Computed values

| formula | system | method | interatomic distance d_N–O from the defect N, averaged over 2 adjacent O atoms [Å] |
|---|---|---|---|
| monoclinic zirconium dioxide | nearest-neighbor Hf_Zr–N_O pair, C1-symmetric defect at the 3-fold O site, q = +4 | RPBE at r2SCAN's lattice | 1.371 |